With EAM (force field), we obtain for PtCu₅TaTi [Pmm2, orthorhombic] a G_H of 34.52 GPa, a Hill Young's modulus E_H of 94.64 GPa, a polycrystalline Poisson's ratio ν (Hill average) of 0.371, a polycrystalline longitudinal sound velocity of 3.833 km s⁻¹, a transverse sound velocity v_t of the polycrystalline aggregate of 1.737 km s⁻¹ and a Debye temperature Θ_D from the average sound velocity of 245.2 K.
With SevenNet-0 (machine-learned potential), we obtain for Ti₂WNb₃C₆ [C2/m, monoclinic] a compression modulus of 283 GPa.
With LDA, we obtain for C₁₀H₂₄Cu₂N₄O₈ [P1̄, triclinic] (remark: not the ground state; doubtful) a CBM effective mass of 3.34 m0.
With OFR2, we obtain for MgMnNb₆ [Pm3̄, cubic] (-1.6% [111] uniaxial strain) (remark: doubtful: the average over energy may be far from the value at the Fermi level itself, and can even change the other way) an electronic density of states near the Fermi level (within about 0.2 eV) of 0.739 states/eV per atom.
With PBEsol, we obtain for HfGe [Pnma, orthorhombic] a Debye temperature Θ_D from the average sound velocity of 319.6 K.
Calculations on TlCs₃F₄ [R3m, rhombohedral] with AM05 yield a calculated band gap E_g of 4.14 eV.
Calculations on Al₄MgLi [F4̄3m, cubic] with PBEsol yield a compression modulus of 58 GPa.
Calculations on CBr₃F₃Si [C2/m, monoclinic] (using the CCl₃F₃Si cell parameters) with r²SCAN+SOC yield a directional harmonic mean hole mass ⟨1/m_h*⟩⁻¹ of 1.732 m0.
With GAM, we obtain for PbSn₃Au₂ [P4₂/mcm, tetragonal] a ΔH_f of 0.03 eV per atom.
Calculations on HfZrMo6N8 [Fmmm] with r2SCAN yield a ρ_calc of 9.283 g cm⁻³, a mean NN distance of 2.124 Å, a cell parameter a of 6.568 Å, a b-axis length of 8.733 Å, a lattice parameter c of 11.94 Å and an average distance from the Mo site to its 6 nearest neighbors of 2.212 Å.
Calculations on C₃H₉ISn [P2₁/m, monoclinic] (at 3 gigapascals) with PBEsol+D3 yield a calculated band gap E_g of 3.13 eV.
Calculations on SmHO₂ [P2₁/m, monoclinic] with PBEsol yield a cell parameter a of 4.325 Å, a b-axis length of 3.721 Å, a lattice parameter c of 6.052 Å, a ρ_calc of 6.563 g cm⁻³, a mean NN distance of 1.641 Å and a β (conventional cell) of 107.7 °.